Compound & Symmetry & Case & Theory & Remark & Result \\
\hline
OsAl & Pm-3m & Mn migration by the vacancy mechanism, on Al's site, paired with a vacancy of Al, rich limits set by the pure elements or spontaneous vacancies, ignoring other compounds & optB86b-vdW on r²SCAN geometries & the same calculation in r2SCAN missed its lab check; diffusion in real samples may be far faster & E$_a$ for diffusion, equilibrium c$_v$, Os-rich 6.86 eV; E$_a$ for diffusion, equilibrium c$_v$, Al-rich 7.60 eV \\
Al$_3$Ru$_2$ & No. 139 & vacancy-mediated Be diffusion, substitutional on the Ru site, paired with a Ru vacancy, chemical potentials limited by the elemental phases or spontaneous vacancy formation, competing compounds neglected & PBEsol on r²SCAN geometries & the same calculation in r2SCAN missed its lab check; diffusion in real samples may be far faster & E$_a$ for diffusion, equilibrium c$_v$, Ru-rich 5.15 eV; E$_a$ for diffusion, equilibrium c$_v$, Al-rich 3.48 eV \\
HfC & Fm-3m & Cd migration by the vacancy mechanism, on C's site, paired with a vacancy of C, rich limits set by the pure elements or spontaneous vacancies, ignoring other compounds & RPBE on r²SCAN geometries & the same calculation in r2SCAN missed its lab check; diffusion in real samples may be far faster & E$_a$ for diffusion, equilibrium c$_v$, Hf-rich 3.42 eV; E$_a$ for diffusion, equilibrium c$_v$, C-rich 4.54 eV \\
MoP & P-6m2 & Mn migration by the vacancy mechanism, on Mo's site, paired with a vacancy of Mo, rich limits set by the pure elements or spontaneous vacancies, ignoring other compounds & PBEsol on r²SCAN geometries & the same calculation in r2SCAN missed its lab check; diffusion in real samples may be far faster & E$_a$ for diffusion, equilibrium c$_v$, Mo-rich 6.27 eV; E$_a$ for diffusion, equilibrium c$_v$, P-rich 4.75 eV \\
Nb & No. 229 & vacancy-mediated La diffusion, substitutional on the Nb site, paired with V_Nb & PBEsol on r²SCAN geometries & the same calculation in r2SCAN missed its lab check on differences between solutes & diffusion activation energy at the equilibrium vacancy concentration 3.04 eV; activation energy of diffusion at a fixed vacancy concentration 0.18 eV \\
NTa & No. 189 & vacancy-mediated Fe diffusion, substitutional on the Ta site, paired with a Ta vacancy, chemical potentials limited by the elemental phases or spontaneous vacancy formation, competing compounds neglected & r2SCAN & this method missed its lab check; may not be converged with the cell's size; diffusion in real samples may be far faster & E$_a$ for diffusion, equilibrium c$_v$, Ta-rich 6.66 eV; E$_a$ for diffusion, equilibrium c$_v$, N-rich 3.96 eV \\
NV$_2$ & No. 162 & vacancy-mediated Sn diffusion, substitutional on the V site, paired with a V vacancy, chemical potentials limited by the elemental phases or spontaneous vacancy formation, competing compounds neglected & RPBE on r²SCAN geometries & the same calculation in r2SCAN missed its lab check; diffusion in real samples may be far faster & E$_a$ for diffusion, equilibrium c$_v$, V-rich 4.60 eV; E$_a$ for diffusion, equilibrium c$_v$, N-rich 3.33 eV \\
NbSi2 & P6222 & Co migration by the vacancy mechanism, on Si's site, paired with a vacancy of Si, rich limits set by the pure elements or spontaneous vacancies, ignoring other compounds & optB86b-vdW on r²SCAN geometries & the same calculation in r2SCAN missed its lab check; diffusion in real samples may be far faster & E$_a$ for diffusion, equilibrium c$_v$, Nb-rich 2.13 eV; E$_a$ for diffusion, equilibrium c$_v$, Si-rich 2.93 eV \\
AlRu & No. 221 & vacancy-mediated Nb diffusion, substitutional on the Al site, paired with an Al vacancy, chemical potentials limited by the elemental phases or spontaneous vacancy formation, competing compounds neglected & PBEsol on r²SCAN geometries & the same calculation in r2SCAN missed its lab check; the vacancy wasn't relaxed in its final electronic state; diffusion in real samples may be far faster & E$_a$ for diffusion, equilibrium c$_v$, Ru-rich 6.28 eV; E$_a$ for diffusion, equilibrium c$_v$, Al-rich 7.53 eV \\
Os & No. 194 & vacancy-mediated Y diffusion, substitutional on the Os site, paired with V_Os & RPBE on r²SCAN geometries & the same calculation in r2SCAN missed its lab check on differences between solutes & diffusion activation energy at the equilibrium vacancy concentration 5.04 eV; activation energy of diffusion at a fixed vacancy concentration 1.97 eV \\
IrO$_2$ & No. 136 & vacancy-mediated Sn diffusion, substitutional on the Ir site, paired with an Ir vacancy, chemical potentials limited by the elemental phases or spontaneous vacancy formation, competing compounds neglected & RPBE on r²SCAN geometries & the same calculation in r2SCAN missed its lab check; a structure wasn't relaxed in its final electronic state; diffusion in real samples may be far faster & E$_a$ for diffusion, equilibrium c$_v$, Ir-rich 6.28 eV; E$_a$ for diffusion, equilibrium c$_v$, O-rich 4.46 eV \\
CTa & No. 225 & vacancy-mediated Rh diffusion, substitutional on the C site, paired with a C vacancy, chemical potentials limited by the elemental phases or spontaneous vacancy formation, competing compounds neglected & PBEsol on r²SCAN geometries & the same calculation in r2SCAN missed its lab check; diffusion in real samples may be far faster & E$_a$ for diffusion, equilibrium c$_v$, Ta-rich 2.91 eV; E$_a$ for diffusion, equilibrium c$_v$, C-rich 3.34 eV \\
CMo$_2$ & No. 60 & vacancy-mediated Fe diffusion, replacing molybdenum, paired with a molybdenum vacancy, axes a < c < b, rich limits from the pure elements or spontaneous vacancy formation, competing compounds not considered & r2SCAN & this method missed its lab check; diffusion in real samples may be far faster & E$_a$ for diffusion, equilibrium c$_v$, Mo-rich 4.95 eV; E$_a$ for diffusion, equilibrium c$_v$, C-rich 4.69 eV \\
AlMo$_3$ & No. 223 & vacancy-mediated Li diffusion, substitutional on the Mo site, paired with a Mo vacancy, chemical potentials limited by the elemental phases or spontaneous vacancy formation, competing compounds neglected & optB86b-vdW on r²SCAN geometries & the same calculation in r2SCAN missed its lab check; an upper bound; diffusion in real samples may be far faster & E$_a$ for diffusion, equilibrium c$_v$, Mo-rich 5.74 eV; E$_a$ for diffusion, equilibrium c$_v$, Al-rich 5.44 eV \\
Al$_2$Au & No. 225 & vacancy-mediated Zr diffusion, substitutional on the Al site, paired with an Al vacancy, chemical potentials limited by the elemental phases or spontaneous vacancy formation, competing compounds neglected & optB86b-vdW on r²SCAN geometries & the same calculation in r2SCAN missed its lab check; diffusion in real samples may be far faster & E$_a$ for diffusion, equilibrium c$_v$, Au-rich 1.76 eV; E$_a$ for diffusion, equilibrium c$_v$, Al-rich 2.42 eV \\
NV & No. 187 & vacancy-mediated Os diffusion, substitutional on the N site, paired with a N vacancy, chemical potentials limited by the elemental phases or spontaneous vacancy formation, competing compounds neglected & optB86b-vdW on r²SCAN geometries & the same calculation in r2SCAN missed its lab check; diffusion in real samples may be far faster & E$_a$ for diffusion, equilibrium c$_v$, V-rich 3.03 eV; E$_a$ for diffusion, equilibrium c$_v$, N-rich 5.77 eV \\
W & No. 223 & vacancy-mediated Cr diffusion, substitutional on the W site, paired with V_W & optB86b-vdW on r²SCAN geometries & the same calculation in r2SCAN missed its lab check on differences between solutes & diffusion activation energy at the equilibrium vacancy concentration 6.24 eV; activation energy of diffusion at a fixed vacancy concentration 2.63 eV \\
Al$_3$Ni$_2$ & No. 164 & vacancy-mediated Au diffusion, substitutional on the Al site, paired with an Al vacancy, chemical potentials limited by the elemental phases or spontaneous vacancy formation, competing compounds neglected & r2SCAN & this method missed its lab check; diffusion in real samples may be far faster & E$_a$ for diffusion, equilibrium c$_v$, Ni-rich 2.98 eV; E$_a$ for diffusion, equilibrium c$_v$, Al-rich 4.05 eV \\
IrSi & No. 62 & vacancy-mediated Cu diffusion, substitutional on the Ir site, paired with an Ir vacancy, b < a < c setting, chemical potentials limited by the elemental phases or spontaneous vacancy formation, competing compounds neglected & r2SCAN & this method missed its lab check; an upper bound; diffusion in real samples may be far faster & E$_a$ for diffusion, equilibrium c$_v$, Ir-rich 4.94 eV; E$_a$ for diffusion, equilibrium c$_v$, Si-rich 3.48 eV \\
Ti3SiC2 & P63/mmc & Zn migration by the vacancy mechanism, on Si's site, paired with a vacancy of Si & PBEsol on r²SCAN geometries & the same calculation in r2SCAN missed its lab check; diffusion in real samples may be far faster & activation energy for diffusion including the vacancy formation energy relative to bulk silicon 3.34 eV \\
AlNi & No. 221 & vacancy-mediated Sc diffusion, substitutional on the Ni site, paired with a Ni vacancy, chemical potentials limited by the elemental phases or spontaneous vacancy formation, competing compounds neglected & optB86b-vdW on r²SCAN geometries & the same calculation in r2SCAN missed its lab check; an upper bound; diffusion in real samples may be far faster & E$_a$ for diffusion, equilibrium c$_v$, Ni-rich 3.41 eV; E$_a$ for diffusion, equilibrium c$_v$, Al-rich 2.34 eV \\
MoN & No. 62 & vacancy-mediated vanadium diffusion, substituting for Mo, with an Mo vacancy partner, cell setting b < c < a, rich conditions bounded by the elemental phases or by spontaneous vacancy formation, other compounds neglected & PBEsol on r²SCAN geometries & the same calculation in r2SCAN missed its lab check; the perfect host can distort, which makes this less sure; diffusion in real samples may be far faster & E$_a$ for diffusion, equilibrium c$_v$, Mo-rich 3.73 eV; E$_a$ for diffusion, equilibrium c$_v$, N-rich 2.66 eV \\
CuAl2 & I4/mcm & Ca migration by the vacancy mechanism, on Al's site, paired with a vacancy of Al, rich limits set by the pure elements or spontaneous vacancies, ignoring other compounds & RPBE on r²SCAN geometries & the same calculation in r2SCAN missed its lab check; an upper bound; diffusion in real samples may be far faster & E$_a$ for diffusion, equilibrium c$_v$, Cu-rich 1.51 eV; E$_a$ for diffusion, equilibrium c$_v$, Al-rich 1.74 eV \\